{"formula": "K2PtI2Br2", "sg": "Cmmm, #65", "xc": "TPSS", "remark": "doubtful: it includes the strain energy of another functional's geometry", "mixing enthalpy with respect to P4/mmm K2PtBr4 and P4/mmm K2PtI4 [meV atom⁻¹]": 3.813}